Computed values

tetragonal ZnNdSbO in No. 129 (temperature: 300, grain: 20, mass of: Sb, mass: 74.9) was studied in Boltzmann equation in r2SCAN, with Sb's mass set to 74.9, where its share of κ_lat due to interband phonon tunnelling at 300 K (r2SCAN, Boltzmann equation, mass substitution on one element) equals 4.00 %, its Γ_4ph/Γ_total of heat-carrying phonons at 300 K (r2SCAN, BTE, mass of one element changed) equals 13.0 %, its κ-weighted median phonon MFP at 300 K with mass substitution on one element (Boltzmann transport, r2SCAN meta-GGA) equals 19.8 nm, its BTE-calculated LTC along the a axis at 300 K using r2SCAN with one element assigned a different mass equals 5.09 W/m-K, its b-direction κ_ph at 300 K from the Peierls–Boltzmann equation at the r²SCAN level, with one element assigned a different atomic mass equals 5.09 W/m-K and its r²SCAN Boltzmann transport lattice thermal conductivity κ_lat along c at 300 K with an artificial mass for one element equals 2.01 W/m-K.